DFT results

- CeY2Si2 in No. 127: PBE maximum on-site magnetic moment 0.58 Bohr magnetons, magnetisation μ0M 0.11 T, abs(P(EF)) 27 %, lowest energy among non-FM spin configurations, referenced to FM 5 meV per magnetic atom
- ScNb5Mn6Ga in R3m: r2SCAN maximum on-site magnetic moment 3.11 Bohr magnetons, magnetisation μ0M 0.01 T, abs(P(EF)) 16 %, lowest energy among non-FM spin configurations, referenced to FM -77 meV per magnetic atom
- Ba3Tc2O7 in No. 139: HSE06 maximum on-site magnetic moment 1.63 Bohr magnetons, magnetisation μ0M 0.00 T
- Fe3Al3O6(BO3)2 in No. 11: r2SCAN maximum on-site magnetic moment 3.62 Bohr magnetons, magnetisation μ0M 0.00 T, lowest energy among non-FM spin configurations, referenced to FM -367 meV per magnetic atom
- KCrTe2 in R-3m: r2SCAN maximum on-site magnetic moment 3.26 Bohr magnetons, magnetisation μ0M 0.29 T, lowest energy among non-FM spin configurations, referenced to FM 0.0 meV per magnetic atom
- NpAu2 in No. 191: r2SCAN maximum on-site magnetic moment 3.92 Bohr magnetons, abs(P(EF)) 3 %
- Mn2PtAl in No. 139: r2SCAN maximum on-site magnetic moment 3.80 Bohr magnetons, magnetisation μ0M 0.00 T, abs(P(EF)) 0.0 %, lowest energy among non-FM spin configurations, referenced to FM -62 meV per magnetic atom
- LiFeO2 in P41212: r2SCAN+U maximum on-site magnetic moment 3.71 Bohr magnetons, magnetisation μ0M 0.00 T, lowest energy among non-FM spin configurations, referenced to FM -262 meV per magnetic atom [measured: LiFeO2 (tetragonal, I41/amd): ordered moment 4.5 μB (for Fe, 77 K)]
- Co7O10 in No. 12: r2SCAN+rVV10 maximum on-site magnetic moment 2.63 Bohr magnetons, magnetisation μ0M 0.51 T, abs(P(EF)) 99 %, lowest energy among non-FM spin configurations, referenced to FM 9 meV per magnetic atom
- FeCoB in No. 69: r2SCAN maximum on-site magnetic moment 2.40 Bohr magnetons, abs(P(EF)) 59 %, lowest energy among non-FM spin configurations, referenced to FM 102 meV per magnetic atom
- Ce2NCl3 in No. 72: r2SCAN (remark: the magnetic order is undecided) maximum on-site magnetic moment 0.94 Bohr magnetons, magnetisation μ0M 0.00 T, lowest energy among non-FM spin configurations, referenced to FM 0.0 meV per magnetic atom
- Mn4PdAu in No. 123: r2SCAN maximum on-site magnetic moment 3.98 Bohr magnetons, magnetisation μ0M 0.00 T, abs(P(EF)) 0.0 %, lowest energy among non-FM spin configurations, referenced to FM -333 meV per magnetic atom